Calculated properties

TiIr2Ga (I4/mmm)
functional: vdW-DF
remark: doubtful: it includes the strain energy of another functional's geometry
formation energy: -0.7 eV/atom